With HSE06 hybrid DFT, we obtain for CrAl3 [I4/mmm] (uniaxially strained by -1% along [001]) (remark: not the ground state) a total magnetic moment per atom of 0.7 μB/atom. With DFT (PBEsol), we obtain for CaCu5-type YCo5 (uniaxially strained by +0.5% along [11-20]) a total magnetic moment per atom of 1.2 μB/atom. Experiment gives unstrained YCo5 (CaCu5 type, P6/mmm) a saturation moment per atom of 1.37 μB (1.4 K). Calculations on VCo6Ge6 [P6/mmm] (with the lattice vectors of HfCo6Ge6) with optB86b-vdW yield a total magnetic moment per atom of 0.1 μB/atom. With r2SCAN meta-GGA, we obtain for CuCo2Ni [I-4m2] a total magnetic moment per atom of 1.1 μB/atom. With DFT-LDA, we obtain for FeCo3Ge [Cmcm] (at 6 GPa) a total magnetic moment per atom of 1.3 μB/atom. With N12, we obtain for Ti2FeN [R-3m] a total magnetic moment per atom of 0.1 μB/atom. Calculations on Sc3CoPt2 [P4/mmm] (at 4 GPa) with DFT-LDA (remark: doubtful) yield a total magnetic moment per atom of 0.0 μB/atom. With r2SCANh, we obtain for MnLi2SiTe4 [I-42m] a total magnetic moment per atom of 0.6 μB/atom.